When a Se-on-O substitution (Se_O) in monoclinic IGZO [No. 10] (Ga and Zn ordered in rows, charge +3, spin 1/2, on the O site with 1 Ga and 3 In at a mean 2.15 Å, about C1 symmetry, nucleus: Se with 1 O at 1.84 Å, 2 In at 2.50 to 2.89 Å and 1 Ga at 2.63 Å, part of the defect and with the most spin) is calculated with r²SCAN on HSE06 geometries (remark: this charge is never the stable one; the isotropic part lacks core polarization; in a test radical the isotropic part was over 25% off the all-electron value), the A_iso(⁷⁷Se) is 776 MHz and the ⁷⁷Se anisotropic HFCC A_dip (A∥ = A_iso + 2A_dip) is 242 MHz.

When a Se-on-O substitution (Se_O) in α-quartz silica (charge +1, spin 1/2, about C1 symmetry, nucleus: Se with 2 Si at 2.28 to 2.30 Å, part of the defect and with the most spin) is calculated with HSE06 (remark: the isotropic part lacks core polarization; in a test radical the isotropic part was over 25% off the all-electron value), the A_iso(⁷⁷Se) is -15.1 MHz and the ⁷⁷Se anisotropic HFCC A_dip (A∥ = A_iso + 2A_dip) is 434 MHz.

When a substitutional Se impurity (Se_Si) in c-silicon (charge +1, spin 1/2, about Td symmetry, nucleus: Se with 4 Si at 2.51 to 2.54 Å, part of the defect, 2.51 Å from the atom with the most spin) is calculated with PBEsol on HSE06 geometries (remark: the isotropic part lacks core polarization; in a test radical the isotropic part was over 25% off the all-electron value), the A_iso(⁷⁷Se) is 1418 MHz and the ⁷⁷Se anisotropic HFCC A_dip (A∥ = A_iso + 2A_dip) is 0.00 MHz.